Simulation summary

crystal, space group, case, functional, result
Y10In3Te3, P-62m, "Se substituting for Te, 1 in 6", r2SCAN+rVV10, DOS near EF (about ±0.4 eV) 0.682 states/eV per atom
Ti3Rh2Pt2, C2/m, "Al substituting for Pt, 1 in 8", HSE06, DOS near EF (about ±0.4 eV) 0.447 states/eV per atom
Zr2Ti4NbN7, R-3m, -, vdW-DF-cx, DOS near EF (about ±0.4 eV) 0.407 states/eV per atom
rhombohedral ordered Hf0.2Ti0.8C, R-3m, -, vdW-DF3-opt1, DOS near EF (about ±0.4 eV) 0.165 states/eV per atom
monoclinic CrV3Nb2W2C6, Pm, -, PBEsol, DOS near EF (about ±0.4 eV) 0.509 states/eV per atom; WNbV2C3–WNbCr2C3 mixing energy (R3m endmembers as reference) -28.18 meV/atom
rhombohedral InAu2Sr, R-3m, -, HSE06, DOS near EF (about ±0.4 eV) 0.390 states/eV per atom
monoclinic InAu4, C2/m, -, HISS, DOS near EF (about ±0.4 eV) 0.228 states/eV per atom
tetragonal AuPtSc, I4mm, "substitutional titanium on the scandium site (Ti(Sc)), x_Ti = 11.1%", HSE06, DOS near EF (about ±0.4 eV) 0.376 states/eV per atom
trigonal TiCr4Se8, P-3m1, "substitutional tellurium on the selenium site (Te(Se)) (4-fold site), substitution level 1/16", HSE06, DOS near EF (about ±0.4 eV) 0.115 states/eV per atom; degree of spin polarisation around EF 66.20 %; total spin moment per cell 24.01 Bohr magnetons; largest atomic spin magnetic moment 3.252 Bohr magnetons
tetragonal IrFeTi2, P4/mmm, "neutral iron vacancy (V(Fe)), 32-atom supercell", vdW-DF-cx, DOS near EF (about ±0.4 eV) 0.789 states/eV per atom; degree of spin polarisation around EF 19.63 %; total spin moment per cell 2.462 Bohr magnetons; largest atomic spin magnetic moment 0.879 Bohr magnetons
trigonal In3Rh2La3, P31m, "neutral indium interstitial (In(i)), 24-atom supercell", r2SCAN+D3(BJ), DOS near EF (about ±0.4 eV) 0.618 states/eV per atom
hexagonal AlB2, P6/mmm, "substitutional phosphorus on the boron site (P(B)), substitution level 1/48", r2SCAN, DOS near EF (about ±0.4 eV) 0.130 states/eV per atom
cubic V3SbRh12, Im-3m, -, PBEsol, DOS near EF (about ±0.4 eV) 0.783 states/eV per atom; VRh3–SbRh3 mixing energy (Pm-3m endmembers as reference) 2.097 meV/atom
Ag3CuZn12, P4/mmm, "Cd substituting for Zn (site 2 of 5), 4.17% Cd", r2SCAN, DOS near EF (about ±0.4 eV) 0.270 states/eV per atom
NbIr, P4/mmm, "Ba substituting for Nb, 1 in 16", r2SCAN, DOS near EF (about ±0.4 eV) 0.761 states/eV per atom
triclinic WNb4TiC4, P-1, -, HSEsol, DOS near EF (about ±0.4 eV) 0.318 states/eV per atom
A15 V3Ir, Pm-3n, "Li substituting for Ir, 1 in 8", BLYP, DOS near EF (about ±0.4 eV) 0.901 states/eV per atom
trigonal Ir5Ru9, P3m1, "substitutional copper on the iridium site (Cu(Ir)) (site 2 of 5), x_Cu = 6.67%", r2SCAN+D3(BJ)+SOC, DOS near EF (about ±0.4 eV) 0.862 states/eV per atom
orthorhombic TaZr3Si2, Fmm2, -, LDA, DOS near EF (about ±0.4 eV) 0.482 states/eV per atom
tetragonal AlZnCu2Se4, I-42m, -, HISS, DOS near EF (about ±0.4 eV) 0.404 states/eV per atom
cubic HgAg3, Pm-3m, "substitutional aluminum on the mercury site (Al(Hg)), substitution level 1/8", HSE06, DOS near EF (about ±0.4 eV) 0.221 states/eV per atom
hexagonal Cr2W2CN3, P-6m2, -, PBEsol, DOS near EF (about ±0.4 eV) 0.546 states/eV per atom
monoclinic ordered FeCu2Al0.5In3.5, C2, -, PBEsol, DOS near EF (about ±0.4 eV) 0.588 states/eV per atom; degree of spin polarisation around EF -47.68 %; largest atomic spin magnetic moment 1.274 Bohr magnetons; FeCu2Al4–FeCu2In4 mixing energy (I4/mmm endmembers as reference) 14.26 meV/atom
orthorhombic BiPd2, Cmc2_1, -, PBEsol, DOS near EF (about ±0.4 eV) 0.358 states/eV per atom; G_Hill 30.55 GPa; Young's modulus (Voigt–Reuss–Hill average) 84.89 GPa; isotropic Poisson ratio (VRH) 0.389; longitudinal wave speed cL in a polycrystal 3.652 km/s; transverse wave speed cT in a polycrystalline solid 1.555 km/s